Calculated properties

Formula, Space group, System, Method, Remark, Result, experimental value
clean Ge(100)-p(2×2) with buckled dimers, -, "reaction MoO2Cl* → MoO2* + Cl* (further dissociation; following MoO2Cl2 → MoO2Cl* + Cl*; the grafted Mo is bonded to three Ge of the surface), surface supercell of 1.28 nm²", HSE06-D3(BJ)//r2SCAN+rVV10, not checked against measurements, ΔrE 0.33 eV, -
Si (silicon), -, "substitutional Mn, defect conc. 1E20/cm³, zero charge, 3 unpaired e⁻", r2SCAN + T-matrix and Boltzmann transport, "this method missed its lab check; leaves out scattering by the defect's spin or reorientation; rough, as its electronic state depends on the k-points; sensitive to a small gap between the defect's levels", lattice contribution to thermal conductivity at 300 K including boundary scattering with Lb = 20 nm 12.0 W/m·K; lattice contribution to thermal conductivity at 300 K including boundary scattering with Lb = 100 nm 20.5 W/m·K; lattice contribution to thermal conductivity at 300 K including boundary scattering with Lb = 1000 nm 26.7 W/m·K, -
organosilicate glass (SiCOH) with one methyl group to each Si (modelled as Si22C22O33H66), -, "reaction Si-CH3 + NH3 → Si-NH2 + CH4 of one molecule with one Si-CH3 bond, at one 1.84 Å bond picked as typical, with the attacked Si bonded to 3 O and 1 C, and the leaving C to 3 H and 1 Si at angles of 109°, 111° and 113° to the bond, at the transition state", r2SCAN+rVV10, the glass is a bond-switching model, imaginary frequency (rest of the glass fixed) 1074 1/cm; d(Si–C) between the attacked and leaving atoms 2.55 angstrom; Si–N distance (attacked atom to the molecule's N) 1.85 angstrom; internuclear distance r from the transferred H to the N of the attacking molecule 1.16 angstrom; interatomic distance between the departing C and the migrating H 1.55 angstrom, -
AgSr, Pnma, "crystal structure from r²SCAN, cell edges b, c, a in order of increasing length", LAK, -, mean Fermi velocity vF 5.38 ×10⁵ m/s, -
Ta(HBr)(NH2)Br adsorbed on N-terminated ε-TaN(10-11), -, -, rev-vdW-DF2, -, sum of net atomic Bader charges over the adsorbate 0.48 e; adsorption-induced work function change at a coverage of one adsorbate per 1.12 nm² -0.21 eV; ω_max of the adsorbate (harmonic) 3411 1/cm, -
4H-SiC, P63mc, "Mg on C's site, 4H polytype, quasi-cubic (k) C site, charge +4, Mg relaxed off the site, like an interstitial beside a vacancy", HSE06 (partly with r2SCAN force constants) + T-matrix, "not checked against measurements; the defect's scattering is probably a little low; a weak resonance can come from the cell's size; from a small supercell, whose images affect the defect strongly; rough, as an atom is too loosely held to be harmonic", frequency of resonant phonon scattering 1.0 THz, -
Se solute atom in the Σ9 (221)/[1-10] symmetric tilt GB of face-centred cubic Cu, -, areal solute density 1/0.77 nm⁻², RPBE, only its sign in r2SCAN was checked against measurements, "Rice-Wang strengthening energy per solute atom (positive = strengthening, negative = embrittling), solute left at its as-cleaved site -1.54 eV", -
SiF2N(CH3)2* → N(CH3)2* + SiF2* on Si-terminated tetragonal MoSi2(112), -, -, harmonic transition-state theory on RPBE//rev-vdW-DF2, -, "log10 of the forward rate constant in s⁻¹ at 200 °C 7.3; log10 of the forward rate constant in s⁻¹ at 300 °C 8.3; log10 of the forward rate constant in s⁻¹ at 400 °C 9.0; lg(k_rev/s⁻¹) at 300 °C, site-normalised, unit coverages 7.8", -
BrCY, C2/m, "r2SCAN-relaxed structure, b < a < c", r2SCAN with spin–orbit coupling, "without dispersion, so weakly bound layers or chains may lie too far apart", "product of bulk resistivity and electron mean free path ρ0λ (constant λ, conductivity averaged over directions) 26.9 ×10⁻¹⁶ Ω m²", -
SrF2(111), -, "reaction Sr* + 2 F* + CH3OH(g) → Sr vacancy + SrF(OCH3)(g) + HF(g) at a top Sr atom (originally bonded to 7 F), 1.29 nm² cell", HSE06-D3(BJ)//r2SCAN+rVV10, r2SCAN+rVV10 missed its lab check on which materials etch, ΔE_overall per atom removed 7.33 eV, -
sapphire (aluminum oxide), -, "Se-for-O substitution, spin state with total moment 0 μB for defect charge +6 and 1 μB for defect charge +5", HSE06, it has rearranged away from the named sites; an unsure charge correction, ΔQ (+6/+5) 3.77 amu^½ Å; maximum atomic displacement between charge states +6 and +5 0.53 angstrom, -
NiSi (nickel monosilicide), Pnma, "(101) face, MnP-type structure, axes b < a < c, 18.8 Å slab, relaxed in the 1×1 cell, cut between atomic planes 0.71 Å apart, with Si outermost on both sides, for the Si atom 0.34 Å below the outermost atom", r2SCAN, -, outward displacement from the ideal bulk position 0.05 angstrom; displacement parallel to the surface from the ideal bulk site 0.02 angstrom; Bader effective charge Q 0.42 e; shortest Si-Ni interatomic distance 2.268 angstrom, -
O vacancy in the vicinity of the a-InGaZnO4/a-HfO2 interface, -, "5.1 Å from interface 1 in a-InGaZnO4, coordinated by 2 Ga, 1 In and 1 Zn", r2SCAN, one site in one model; shallow levels aren't counted; the defect moves or rebonds away from this site; a lower structure may be missing, stable charge state q for any EF in the a-InGaZnO4 gap 2 e, -
(110) surface of molybdenum with a 2×1 superstructure of oxygen in threefold hollows at half-monolayer coverage, -, "O atom (in C2F3O2; bonded to C, and to 3 Mo of the surface) of reacted CF3COOH (split into C2F3O2 (on Mo) and H (on Mo)), at a coverage of 0.89/nm²", PBEsol ΔSCF on r2SCAN+rVV10 geometries, "its lab check passed, but had no case like this; other products may be lower", O 1s core-level binding energy relative to EF (calibrated against one experimental peak) 532.46 eV, -
amorphous In-Ga-Zn oxide (In:Ga:Zn = 5:1:3), -, "In atom (bonded to 5 O; 3.27 Å from the defect) at interstitial H (charge +1; as a hydroxyl; nearest metals Zn at 2.6 Å, In at 2.8 Å, Zn at 2.8 Å, In at 2.9 Å and Ga at 3.0 Å)", HSE06 on r2SCAN geometries, "such values missed their lab check, which had only other elements; a learned potential made the glass; includes a lasting rearrangement of the glass", ¹¹⁵In NMR quadrupolar coupling parameter C_Q -156 MHz, -
amorphous HfF4, -, "reaction HfCl4* → Hf vacancy + HfCl4(g) at a top Hf atom (originally bonded to 6 F), 1.39 nm² cell", r2SCAN+rVV10, not checked against measurements; a state may be metastable; one site of one small amorphous model, energy cost of releasing the etch product from the surface into the gas phase 2.08 eV, -
ZnO (zinc(II) oxide), -, "Si-for-Zn substitution, defect charge +2, concentration 1e20 cm⁻³, carrier-phonon scattering not included", PBEsol (partly with r2SCAN force constants) + T-matrix and Boltzmann transport, the same calculation in r2SCAN missed its lab check on dopants that give free carriers; the longest shear waves are probably too slow, average defect scattering rate of 0.5 THz phonons from mass contrast alone 0.0040 ns⁻¹; average defect scattering rate of 1 THz phonons from mass contrast alone 0.059 ns⁻¹, -
α-quartz silicon dioxide, -, "complex of an O vacancy and a H interstitial, charge -1, C1 symmetry, local vibrational mode: the highest of 2, mainly a stretch of Si-H", PBEsol at r2SCAN's lattice, -, harmonic wavenumber 1909 1/cm, -
"I abstraction from adsorbed SiI2OC(CH3)(CHC(CH3)(O)), giving SiIOC(CH3)(CHC(CH3)(O))* + I*, on Si-terminated NiSi2(111)", -, -, r2SCAN+rVV10//rev-vdW-DF2, the same calculation in rev-vdW-DF2 missed its lab check, transition-state energy relative to the adsorbed reactant 0.60 eV, -
amorphous indium gallium zinc oxide with an atomic ratio of In:Ga:Zn = 4:2:3, -, "O atom (bonded to 2 In and 2 Zn; 2.67 Å from the defect) at an O vacancy holding one H (charge -1; as H on metal; the missing O was bonded to 2 In and 2 Zn; nearest metals In at 2.1 Å, Zn at 2.2 Å, Zn at 2.3 Å, In at 2.4 Å and In at 2.8 Å)", r2SCAN, "such values missed their lab check; a learned potential made the glass; it may ionize in a larger cell; metals trap two of the electrons, and in HSE06 such forms are almost never as stable as charge +1", ¹⁷O quadrupolar coupling constant C_Q 2.87 MHz; EFG tensor asymmetry 0.70, -
wet-etch step in which aqueous OH⁻ breaks the Si-O bond of the SiO2 cluster model Si(OSiH3)2(OH)-OSiH3, -, "associative pathway, 3 additional explicit waters, etchant concentration 1 mol/L", PBE0-D3(BJ)/SMD//B3LYP-D4, this method missed its lab check, activation free energy at 25 °C (largest rise from the reactants or any earlier minimum) 75.4 kJ/mol; log10(k_Eyring/s⁻¹) per bond at 25 °C with 1 mol/L etchant -0.4, -
CuAu-type BiNa, -, -, r2SCAN, "without dispersion, so weakly bound layers or chains may lie too far apart; the lattice has imaginary phonons at 295 K in one or more functionals", unit-cell parameter a 3.404 angstrom; lattice parameter c 4.877 angstrom, "a = 4.9 Å (L1_0, face-centred tetragonal cell)"
"GaN (wurtzite), Zn content 25% and Si content 25% of cation sites", -, "fully relaxed, single Ga24Zn12Si12N48 SQS, single domain", r2SCAN+rVV10, not checked against measurements, piezoelectric tensor component e33 0.79 C/m2; piezoelectric tensor component e31 -0.39 C/m2; piezoelectric tensor component e15 -0.28 C/m2; effective e31 of a clamped film -0.59 C/m2, -
Σ33 (714)[11-2] symmetric tilt grain boundary in fcc Ir, -, -, r2SCAN + Landauer transport, this method missed its lab check, ASR (area-specific resistance) 0.543 fΩ m²; mean reflection coefficient for electrons 52.6 %; ballistic Landauer conductance per unit area 0.9681 ×10¹⁵ S/m², -